formula & space group & method & result \\
\hline
Ag3Pd2Sc3 & No. 189 & DFT (r2SCAN) & bulk modulus 97 GPa \\
GaPdAg2F6 & No. 2 & DFT (r2SCAN) & mean Bader effective charge QB of Ag 0.73 e; mean Bader effective charge QB of Pd 0.79 e; mean Bader effective charge QB of Ga 2.19 e; mean Bader effective charge QB of F -0.74 e \\
MnCr3Hf2 & No. 12 & DFT (r2SCAN) & Hf 5d PDOS at EF (states/eV/Hf atom) 0.59; Cr 3d PDOS at EF (states/eV/Cr atom) 0.57; Mn 3d PDOS at EF (states/eV/Mn atom) 0.65 \\
RuNi4Cr & No. 12 & DFT (r2SCAN) & formation energy from the elements 0.1 eV atom⁻¹ \\